First-principles data

* β-ZrF4(100) bearing one additional ZrF4 unit, ligand transfer F* + AlCl(CH3)2 → Cl* + AlF(CH3)2, which hands Cl to the added Zr atom (originally bonded to 6 F; already with 2 Cl in place of as many F), in-plane supercell area: 1.54 nm2: r2SCAN+rVV10 length of the Cl–Zr bond formed in the reaction, in the product geometry 2.32 Å